Computed values

C7H4BrNO3 in P21/c, no. 14 was studied in r²SCAN+rVV10, where its formation energy equals -0.10 eV/atom. Within DFT (r2SCAN), V3Mg4NaO12 in I-42d, no. 122 is found to have a formation energy of -2.80 eV/atom. PtSr2 in P-62m, no. 189 was studied in DFT (r2SCAN), where its formation energy equals -0.66 eV/atom. GaAu6Mg in P4/mmm, no. 123 was studied in DFT (r2SCAN), where its formation energy equals -0.20 eV/atom. Within DFT (r2SCAN), Cu3Ge in Pm-3m is found to have a formation energy of 0.03 eV/atom. Within r²SCAN+U, CuFeCr2O7 in P1 is found to have a formation energy of -1.59 eV/atom. Within r²SCAN+rVV10, C10H10OS in P-1 is found to have a formation energy of 0.01 eV/atom. IrRuLa2Ge4 in Amm2, no. 38 was studied in DFT (r2SCAN), where its formation energy equals -0.79 eV/atom. Within DFT (r2SCAN), Al3Pd2NiHf3 in P-62m, no. 189 is found to have a formation energy of -0.73 eV/atom. Ti3PdPt2 in Cmmm was studied in DFT (r2SCAN), where its formation energy equals -0.85 eV/atom. wurtzite indium bismuthide was studied in r²SCAN+rVV10, where its formation energy equals -0.03 eV/atom. Within r²SCAN+rVV10, BiInBa in P3m1, no. 156 is found to have a formation energy of -0.77 eV/atom. BiPd5Mg4 in P4/mmm, no. 123 was studied in DFT (r2SCAN), where its formation energy equals -0.60 eV/atom. Within DFT (r2SCAN), Zn3AuPdIrZr3 in P-6, no. 174 is found to have a formation energy of -0.66 eV/atom. YAg5Se4 in Immm was studied in DFT (r2SCAN), where its formation energy equals -0.59 eV/atom. Within DFT (r2SCAN), Sn6V6Gd in P6/mmm, no. 191 is found to have a formation energy of -0.28 eV/atom. Within r²SCAN+rVV10, AlB12H12 in P-1 is found to have a formation energy of -0.13 eV/atom. Within DFT (r2SCAN), Zr5Ta in Cm is found to have a formation energy of 0.11 eV/atom. CuRh2Ti3 in Cmmm, no. 65 was studied in DFT (r2SCAN), where its formation energy equals -0.57 eV/atom. Within DFT (r2SCAN), Ga3FeNb2 in P63/mmc, no. 194 is found to have a formation energy of -0.34 eV/atom. Within DFT (r2SCAN), Os3URb2O12 in C2, no. 5 is found to have a formation energy of -1.82 eV/atom. Within r²SCAN+rVV10, ordered Ba0.5Sr0.5Al in Cmcm, no. 63 is found to have a formation energy of -0.24 eV/atom. Ni3Cu2Ge2 in R-3m was studied in DFT (r2SCAN), where its formation energy equals -0.13 eV/atom. Fe4MnTi3 in P4/mmm, no. 123 was studied in DFT (r2SCAN), where its formation energy equals -0.09 eV/atom. AuCuHfMg in F-43m, no. 216 was studied in DFT (r2SCAN), where its formation energy equals -0.38 eV/atom. Within DFT (r2SCAN), SnRhCoTi in F-43m, no. 216 is found to have a formation energy of -0.57 eV/atom. Pt2SrB2C in I4/mmm, no. 139 was studied in DFT (r2SCAN), where its formation energy equals -0.56 eV/atom. Within DFT (r2SCAN), RhInTeO6 in P-31c, no. 163 is found to have a formation energy of -1.29 eV/atom. LaNiRuAs2 in P4/nmm was studied in DFT (r2SCAN), where its formation energy equals -0.91 eV/atom. RhCuBr6 in C2/m, no. 12 was studied in r²SCAN+rVV10, where its formation energy equals -0.37 eV/atom. Within DFT (r2SCAN), Sc6Mg5Al in Cmmm is found to have a formation energy of -0.12 eV/atom. Within DFT (r2SCAN), AuCuSr2P2 in P-6m2, no. 187 is found to have a formation energy of -0.98 eV/atom.